Computed values

| compound | symmetry | case | theory | shortest Ar-Al distance [Å] | distance of Ar from the nearest ideal Ti site (a vacated one) [Å] |
|---|---|---|---|---|---|
| TiAl₃ intermetallic | I4/mmm | bound Ar–vacancy pair, with the vacancy on the Ti site,, Ar coordinated by 12 Al | r²SCAN | 2.70 | 0.64 |